| Crystal | Symmetry | System | Functional | Remark | Result |
|---|---|---|---|---|---|
| Ge(100)-(2×1), with one H on each dimer atom | - | C atom (in C4H10AlO; bonded to 3 H and Al) of the adsorbed product of the step Ge-H* + AlMe2(OiPr) → Ge-AlMe(OiPr)* + CH4, coverage 0.78 per nm² | r2SCAN on r2SCAN+rVV10 geometries | the product may have lower forms | atoms-in-molecules (AIM) charge on C in the ground state -0.71 e; net Bader charge of the core-ionized carbon atom, core-hole charge included -1.37 e; Bader electrons gained by the adsorbate upon core-hole creation (overestimates the charge transfer) 0.26 |
| a-InGaZnO (In:Ga:Zn = 1:2:1) | - | O atom (bonded to 1 In and 2 Ga; 2.88 Å from the defect) at interstitial H (charge -1; as H on metal; nearest metals Ga at 1.6 Å, Zn at 2.2 Å, Zn at 2.6 Å, Ga at 3.1 Å and Ga at 3.2 Å) | HSE06 on r2SCAN geometries | such values missed their lab check; a learned potential made the glass; usually not the lowest form at this charge; includes a lasting rearrangement of the glass | nuclear quadrupole coupling constant C_Q of ¹⁷O 6.13 MHz |
| gas-phase dissociation AsMe2(NEtMe) → AsMe2 + NEtMe | - | - | r2SCAN-D4//ωB97X-D3(BJ) | not checked against measurements | BDE(0 K) 2.12 eV |
| amorphous InGaZnO4 with a surface OH density of 6.9 nm⁻² | - | band of the bend of OH bonded to Ga and W (the higher in wavenumber of 2 such; one mode per cell) at the reacting site before the step O-WF5* + H2O → O-WF4(OH)* + HF (earlier: WF6 binds at O-H and loses F as HF), cell covering 1.2 square nanometres | DFT (PBEsol) | not checked against measurements; one small patch, and a learned potential made the glass | IR intensity per cell with the field normal to the surface 24 km/mol |
| cleavage of the Ti–O bond by HF in water for the Ti(OH)3-OTi(OH)3 cluster model of TiO2 | - | plus 2 explicit H2O, etchant conc. 1 M, route beginning with attachment of the incoming group to the metal | PBE0-D3(BJ)/SMD//B3LYP-D4 | this method missed its lab check; the metal has fewer neighbors than in many solids, so may react far more easily than its film; the metal may hold too few waters; ωB97M-V's barriers on metals are below measured ones; forms with a further bridge, which can be much lower, were left out | ΔG‡ at 25 °C (maximum rise in G from the reactants or any prior minimum) 57.7 kJ/mol; common logarithm of the transition-state theory (TST) rate per bond per second in 1 molar etchant at 25 °C 2.7 |
| reaction Ru(chd)(CO)3* → Ru(CO)3* + chd* on Al-terminated RuAl(100) precovered with 22.3 Ru per nm² | - | 1.61 nm² cell, chd: 1,3-cyclohexadiene | optB88-vdW//rev-vdW-DF2 | the same calculation in rev-vdW-DF2 missed its lab check on clean surfaces' barriers; the surface itself rearranges; the layer rearranges into a higher form than its reference, and a lower one may exist; an adsorbate's ring lies on the surface, and has nearly left its metal; it may split as it lands; the barrier may be too high, as the path starts above the reactants' lowest state; the program warned about an electronic state; the search may have missed a lower arrangement of the layer | activation energy from the adsorbed reactant 0.36 eV |
| cubic Al2Y | Fd-3m, #227 | N(i)-V(Y) pair | RPBE | not checked against measurements | E_f − E_f,min for N sites, Al-rich limit bounded by zero native defect formation energy 0.51 eV; E_f − E_f,min for N sites, Y-rich limit bounded by zero native defect formation energy 2.84 eV; relative formation energy of N (most stable site = 0) at chemical potentials midway between the two limits 1.67 eV |
| cubic Al4Sb3As | P-43m, #215 | Cl(As), alloy with ordered site occupancies | DD-RSH-CAM | - | Cl–Al nearest-neighbour bond length for charge 0 2.38 Å; Cl dopant offset from the lattice site at q = 0 1.13 Å |
| cleavage of the Si–Si bond in the Si cluster model Si(SiH3)(OH)2-SiH3 by aqueous F⁻ | - | 1 M etchant, 6 more waters treated explicitly, associative channel | PBE0-D3(BJ)/SMD//B3LYP-D4 | this method missed its lab check | relative Gibbs energy of the post-reaction complex (25 °C, separated reactants as zero) -80.6 kJ/mol |
| P42/nmc tetragonal ZrO2 containing 6.25% tin on the metal sites | - | film constrained in plane to the (111) net of the polar phase, biaxially strained by 0%, own lowest-energy orientation, alloy modeled by one Zr30Sn2O64 SQS | r2SCAN+rVV10 | this method missed its lab check | ΔE relative to the polar Pca2_1 film 26.1 meV per formula unit |
| elementary step CH3C(CH)CH2* → CH3CCH2* + CH* over Al/Cu-terminated η2-CuAl(001) with lattice axes ordered b < c < a | - | - | RPBE//rev-vdW-DF2 | not checked against measurements | reaction energy relative to isolated adsorbed species, without coadsorbate interactions 0.92 eV |
| Si dangling bond bonded back to two Si atoms and one O atom near the interface between SiO2 and Si(001), model 3 | - | 0.7 Å into the Si from interface 2, total charge -1, reaction: Si-H → bare Si + H in a nearby bond | DFT (r2SCAN) | one path at one site in one model; more than one step, with one saddle converged; the products have a lower arrangement; only H's modes are counted, with one too many at the saddle; the same calculation in HSE06 missed its lab check | zero-point energy correction to the forward activation energy, with hydrogen -0.018 eV; zero-point energy of the transition state minus that of the reactant state, with deuterium -0.013 eV; zero-point correction to the reverse barrier with hydrogen -0.005 eV; ΔZPE of the reverse barrier with deuterium -0.003 eV; reaction-energy shift from zero-point motion for ¹H -0.013 eV; zero-point vibrational energy (ZPVE) correction to the energy of reaction, deuterium case -0.010 eV |
| O vacancy near the SiO2/polar-Al0.25Ga0.75N interfaces | - | 1.1 Å into the amorphous SiO2 from interface 2, the N face, (000-1), of Al0.25Ga0.75N against SiO2, total charge +1, reaction: Si-H-Si → Si-Si + H on a nearby anion | r2SCAN + harmonic transition-state theory | one path at one site in one model; only H's modes are counted; no tunnelling; not checked against measurements | H/D KIE for the forward step at 125 °C 2.1; H/D KIE for the forward step at 400 °C 1.7; hydrogen-to-deuterium isotope effect on the backward reaction rate at 125 °C 3.9; hydrogen-to-deuterium isotope effect on the backward reaction rate at 400 °C 2.4 |
| NbSi2 | P6222 | Ni on Si's site, rich limits set by the pure elements or spontaneous vacancies, ignoring other compounds | optB86b-vdW on r2SCAN geometries | not checked against measurements | dissolution energy of Ni from bulk Ni (Nb-rich) 0.07 eV; dissolution energy of Ni from bulk Ni (Si-rich) 0.87 eV |
| freestanding HfO2 membrane with (111) faces and 6 cation layers, derived from the polar oIII polymorph (Pca2_1) | - | P ∥ c, 1 × (OH⁻ at +P, H⁺ at −P), 2 Gd_Hf + 1 V_O per 45 Å² cell, dopants in the −P surface cation layer | r2SCAN on r2SCAN+rVV10 geometries | not checked against measurements; includes a lasting rearrangement of the host; sensitive to the arrangement of H | change in E_vac(positive polar face) − E_vac(negative polar face) due to doping 1.00 eV |
| alpha-cristobalite SiO2 (101) surface carrying 4.9 × 10¹⁴ single silanols/cm² | - | band of the antisymmetric Hf-O stretch of OH bonded to Hf (one mode per cell) at the reacting site before the step Hf-O-H* + Zr(NMe2)4 → Hf-O-Zr(NMe2)3* + HNMe2 (earlier: HfCl4 binds at O-H and loses Cl as HCl, then H2O replaces the grafted group's Cl with OH, releasing HCl (three times)), cell covering 1.6 square nanometres | DFT (PBEsol) | such values missed their lab check in r2SCAN+rVV10; less sure, as it couples to atoms that were held | ω_harm 530 cm-1 |
| substitutional C on the Si sublattice at the Σ9 (221)[1-10] symmetric tilt boundary in fluorite CoSi2 | - | boundary loaded with 0.79 solute atoms per nm² | PBEsol + Landauer transport | the same calculation in r2SCAN missed its lab check on pure metals' clean boundaries; may not be converged | impurity-induced excess boundary resistance (resistance × area) 0.34 fΩ m²; RA 2.23 fΩ m²; electron reflection coefficient R (mean) 64.7 %; G/A (Landauer) 0.2897 ×10¹⁵ S/m² |
| rhombohedral molybdenum disulfide | - | Be(Mo) | r2SCAN+rVV10 | this charge state isn't settled | net atomic charge of Be from Bader analysis, defect charge state -1 1.67 e; net atomic charge of Be from Bader analysis, defect charge state -2 1.67 e; net atomic charge of Be from Bader analysis, defect charge state -3 1.67 e |
| bare Re(0001) surface | - | ordered monolayer of the thiol C6H6S (R-SH → RS* + ½ H2, R = phenyl), 4.36 molecules/nm², 2 per cell | rev-vdW-DF2 | not checked against measurements | monolayer formation energy per molecule from the uncoated substrate and the vapor (negative values favorable) -2.22 eV; monolayer formation energy per unit area from the uncoated surface and the gas (negative if favourable) -9.7 eV/nm²; substrate workfunction (WF) before SAM deposition 5.28 eV |
| defective BaZrO3 in the perovskite structure with 1 Ba vacancy and 1 Zr-site W per 8 f.u. | - | minimum-energy arrangement found, unstressed, SG R3m, axes of the pseudocubic cell labeled a ≤ b ≤ c, single domain, T = 0 K, fixed strain | DFT (PBEsol) | not checked against measurements | relative permittivity ε_r in the c direction from the D–E chord between ±1 MV/cm 50.9; P(1 MV/cm) − P(0) along c in the stiffer sense 4.00 μC/cm²; stored energy density at 1 MV/cm along c (stiffer field polarity) 1.95 J/cm³; field-induced polarization at 1 MV/cm along c (softer field polarity) 4.84 μC/cm²; capacitive energy density at a c-axis field of 1 MV/cm (dielectrically softer polarity) 2.52 J/cm³ |
| HfZrO4 | Pc | W on Hf's site next to interstitial O, polar orthorhombic phase, Hf and Zr in alternate (001) planes, charge -2, spin 1, about C1 symmetry, nucleus: W with 7 O at 1.98 to 2.28 Å, part of the defect and with the most spin | DD-PBE0 on HSE06 geometries | - | spin density integrated over the atom's Voronoi cell 1.517 electrons |
| V_O with 2 added F near the a-La2O3/a-SiO2 interface | - | d_int = 1.8 Å (in a-La2O3, from interface #1) | HISS | one site in one model; a metastable level in HSE06; includes a wider rearrangement of the stack; the same calculation in HSE06 missed its lab check | defect level (+1/0) above E_V of a-La2O3 1.74 eV |
| clean Si(100)-p(2×2) asymmetric-dimer surface after addition of 10.2 Cl/nm² | - | one impact of a neutral 25 eV Xe atom, polar angle 0°, aim 0.1 Å from highest Si, trajectory clearing Cl at 1.0 Å above the top by 1.85 Å and Si at the top by 0.10 Å, T_slab = 0 K | r2SCAN+rVV10 on r2SCAN geometries | not checked against measurements; one trajectory, not a mean | E_final − E_initial (relaxed slab + outgoing species at rest vs. untouched slab + free projectile) 2.77 eV |
| the transition state of the gas-phase oxidative addition W(CO)5 + HBr → WHBr(CO)5 | - | singlet path, step 1 of 2 | ωB97X-D3(BJ) | - | abs(ν_imag) 336 cm-1; sum of Hirshfeld atomic charges Σq over the fragment from reactant 1 0.02 e |
| amorphous In-Ga mixed oxide with a molar In-to-Ga ratio of 3:1 | - | O atom (bonded to 3 In; 2.53 Å from the defect) at an O vacancy holding two H (charge 0; as two H on metals; the missing O was bonded to 2 In and 2 Ga; nearest metals Ga at 1.8 Å, In at 2.3 Å, Ga at 2.5 Å, In at 2.6 Å and Ga at 3.5 Å) | HSE06 on r2SCAN geometries | such values missed their lab check; a learned potential made the glass | nuclear quadrupole coupling constant C_Q of ¹⁷O 5.14 MHz |
| reactant complex of the gas-phase protolysis CuI + HN(CH3)2 → Cu(N(CH3)2) + HI | - | total electron spin 0 | ωB97M-V//ωB97X-D3(BJ) | not checked against measurements | 298 K enthalpy referenced to the isolated reactants -155.4 kJ/mol |
| TMSCl adsorbed on the clean Ni(100) surface | - | associative (non-dissociative) adsorption at 1.04 nm⁻² | rev-vdW-DF2 | at best metastable, as a reacted form is lower in r2SCAN+rVV10 | shortest Cl(adsorbate)-Ni(surface) bond length 2.36 Å |
| 4H-silicon carbide | - | Ga(Si)-Ga(Si) pair, 4H polytype, charge -1, spin 1/2, on the hexagonal site of Si and the hexagonal site of Si, about Cs symmetry, nucleus: Si with 4 C at 1.83 to 1.89 Å, 1.83 Å from the atom with the most spin | PBEsol on HSE06 geometries | - | spin density integrated over the atom's Voronoi cell 0.004 electrons |
| monoclinic zirconia | P21/c, #14 | La(Zr)-Nb(Zr) pair, charge +1, spin 1/2, about C1 symmetry, nucleus: O with 2 Zr at 2.06 to 2.11 Å, 1 O at 2.10 Å and 1 La at 2.36 Å, 2.1 Å from the atom with the most spin | PBEsol on HSE06 geometries | a lower, rearranged state exists | ¹⁷O Fermi contact term -38.4 MHz; electron–nuclear dipolar coupling constant T for ¹⁷O (A∥ = A_iso + 2T) -65.7 MHz; oxygen-17 quadrupole coupling constant (QCC) -6.17 MHz; spin density integrated over the atom's Voronoi cell 0.412 electrons |
| antiparallel bilayer of H-WTe2 on SnS2 midway between AbC AcA and AbC BaB stacking | - | stacking order: bottom → top, anions: uppercase, in-plane lattices: strained to match | optB86b-vdW | not checked against measurements; rough, as the gap is nearly or fully closed | ΔV (top vacuum − bottom vacuum) 360.7 mV |
| water-induced Zn–Te bond scission in aqueous Zn(OH)(H2O)2-TeH (a molecular model of ZnTe) | - | 3 extra explicit H2O, pure water, hydrolysis reaction | ωB97M-V/SMD//B3LYP-D4 | this method missed its lab check; the vibrations don't confirm a saddle; the metal has fewer neighbors than in many solids, so may react far more easily than its film; the metal may hold too few waters; ωB97M-V's barriers on metals are below measured ones | electronic part (gas phase) of the Gibbs activation barrier at 25 °C 87.9 kJ/mol; continuum solvation contribution to ΔG‡ at 25 °C -37.9 kJ/mol; ΔZPE term of the free-energy barrier ΔG‡ at 25 °C -2.7 kJ/mol; thermal enthalpy component of the free energy barrier at 25 °C -1.1 kJ/mol; entropy correction (-TΔS) to the Gibbs activation energy at 25 °C 1.1 kJ/mol |
| alpha-gallium nitride | - | Be(Ga)-Mg(Ga) pair, total magnetization (μB): 0 for q = 0, 1 for q = -1 | hybrid DFT (HSE06) | one charge is never the lowest (negative U); the spin is unsure; one vibration describes it poorly; from an extrapolated curve; such barriers missed their lab check, and real ones can be far lower | ΔE_b for electron capture, q = 0 (classical, from potential energy curves along the configuration coordinate) 0.06 eV; hole capture barrier E_b (classical, CCD, initial charge state q = -1) 0.32 eV |